According to DFT-r2SCAN, a neutral Sr vacancy defect in Sr3SiO5 in P4/ncc (8f site at (0.06, 0.94, 0.25), Sr-rich conditions) has an unrelaxed formation energy E_f of 9.41 eV.

At the r²SCAN+rVV10 level, AgMg2AlTe4 in I-42m shows a volume of 31.8 Å^3/atom.

At the r²SCAN+rVV10 level, a substitutionally disordered alloy of SnSSe (Se content 75%) in Pnma shows a volume of 26.6 Å^3/atom.

At the r²SCAN+rVV10 with HSE06 band edges level, a Bi vacancy defect in BiCuO2 in P2_1/m (remark: further charges may be stable) shows a no. of unpaired electrons for defect charge -1 of 0.00, a no. of unpaired electrons for defect charge -2 of 1 and a no. of unpaired electrons for defect charge -3 of 0.00.

According to DFT-r2SCAN, a random alloy of Zr0.5Y0.5B12 in Fm-3m has a volume of 7.9 Å^3/atom.

At the r²SCAN+rVV10 level, the (10-10) surface of MgHg4S5 in P3m1 (ending in Mg2Hg3S5 over Hg5S5 and, on the other side, ending in Hg5S5 over Mg2Hg3S5) shows an average surface formation energy of 0.39 J/m2 and an average isotropic surface stress (positive = tensile) of 0.1 N/m.

According to r²SCAN with HSE06 band edges, a Be vacancy defect in BeSiAsP in I2_12_12_1 (in the growth limit that most favours this defect) (remark: further charges may be stable) has a formation energy at the VBM for charge state +2 of 2.36 eV, a formation energy at the VBM for charge state +1 of 2.82 eV, a formation energy at the VBM for charge state 0 of 2.77 eV, a formation energy at the VBM for charge state -1 of 3.11 eV and a formation energy at the VBM for charge state -2 of 3.86 eV.

At the r²SCAN with HSE06 band edges level, substitutional N on the O site in Ba2Ca(BO3)2 in C2/m (Wyckoff 8j, (x, y, z) = (0.02, 0.28, 0.27), defect E_f minimized over growth conditions) shows a formation energy at the VBM for charge state +1 of 0.93 eV, a formation energy at the VBM for charge state 0 of 1.85 eV and a formation energy at the VBM for charge state -1 of 4.70 eV.

At the r²SCAN+rVV10 with HSE06 band edges level, substitutional Fe on the Mg site in Sr2MgAs2 in Cmc2_1 (in the growth limit that most favours this defect) shows a formation energy at the VBM for charge state +2 of 0.51 eV, a formation energy at the VBM for charge state +1 of 0.14 eV, a formation energy at the VBM for charge state 0 of 0.74 eV and a formation energy at the VBM for charge state -1 of 2.18 eV.

At the r²SCAN+rVV10 with HSE06 band edges level, an Ag-on-Ca antisite defect in CaAgBi in P6_3mc (in the growth limit that most favours this defect) shows a defect formation enthalpy with the Fermi energy at midgap of 0.37 eV.

At the r²SCAN with HSE06 band edges level, substitutional F on the S site in olivine-type Mg2GeS4 (Wyckoff 8d, x = 0.17, y = 0.52, z = 0.25) (remark: further charges may be stable) shows a ZPL energy for hole capture by the -1 charge state of 2.02 eV, a relaxation energy E_rel (hole capture, initial charge -1) of 0.88 eV, a mean phonon energy of the q → q + 1 hole-capture transition with q = -1 of 30 meV, a lower bound on the HR factor for hole capture at charge -1 of 29.9, a classical hole capture barrier from the configuration coordinate diagram (initial charge -1) of 0.37 eV and a luminescence band maximum for radiative capture of a hole by the defect with charge -1 of 1.14 eV.

At the DFT-r2SCAN level, a (0001)-oriented CaGa2As2 surface in P6_3/mmc (Ga termination above As) shows a surface energy σ of 1.03 J/m2.

According to r²SCAN with HSE06 band edges, interstitial Ni in 4H-SiC in P63mc (remark: further charges may be stable) has an E(2+/+) - E_VBM of 0.30 eV, an E_CBM - E(2+/+) of 2.84 eV, an E(+/0) - E_VBM of 0.70 eV and an E_CBM - E(+/0) of 2.44 eV.

According to r²SCAN+rVV10, AlSe in P6_3/mmc has an E_exf per unit area of 14.4 meV/Å², an exfoliation energy of 44 meV per atom, an ionisation energy I of the free-standing layer of 6.07 eV and a single-layer electron affinity of 3.78 eV.

According to DFT-HSE06, a (10-11)-oriented ilmenite-type MgSiO3 surface (O termination above Si, from the bulk band edges) has an ionization potential (IP) of 9.82 eV.

At the DFT-r2SCAN level, the (010) surface of jeppeite (K2Ti6O13) (K2Ti6O13 termination above K2Ti6O13, from the bulk band edges) shows an E_vac − E_CBM of 3.17 eV.

According to DFT-r2SCAN, a (001)-oriented LaAu2In2 surface in I4/mmm (2 In termination above Au and, on the other side, Au termination above La) has an average surface formation energy of 1.17 J/m2 and an average isotropic surface stress (positive = tensile) of 0.8 N/m.

According to DFT-r2SCAN, a (01-1)-oriented CaH4As2O8 surface in P-1 (H (out of HO) termination above O (out of HO), O, a half-occupied layer of H, As, H (out of HO), O, O (out of HO) and O) has an average surface formation energy of 0.31 J/m2, an energy of occupied surface states above the valence band maximum of 0.35 eV and an average isotropic surface stress (positive = tensile) of 0.3 N/m.

According to r²SCAN with HSE06 band edges, substitutional F on the O site in monoclinic AlNbO4 (lattice site 4i, frac. coords [0.37, 0, 0.81]) (remark: further charges may be stable) has a no. of unpaired electrons for defect charge +1 of 0.00 and a no. of unpaired electrons for defect charge 0 of 1.

According to r²SCAN+rVV10, Sn2O(C4O4)·H2O in C2/m has a computed Eg (monolayer) of 2.93 eV and a computed monolayer band gap with spin-orbit coupling of 2.93 eV.

At the DFT-r2SCAN level, the (211) surface of cubic BaTiO3 in Pm-3m (ending in half a plane of O over BaTiO) shows a computed energy gap at the surface of 2.17 eV.

At the r²SCAN+rVV10 level, the (010) surface of K2S3 in Cmc21 (ending in K over K and 2 S) shows an outward displacement of the outermost K atoms relative to the slab centre of -0.19 Å.

At the r²SCAN+rVV10 with HSE06 band edges level, a Cu interstitial in I-Cu2WS4 shows a no. of unpaired electrons for defect charge +1 of 0.00 and a no. of unpaired electrons for defect charge 0 of 1.

At the DFT-HSE06 level, a (001)-oriented H-type La2Si2O7 surface (O termination above O and LaO2, from the bulk band edges) shows an ionization potential (IP) of 6.93 eV.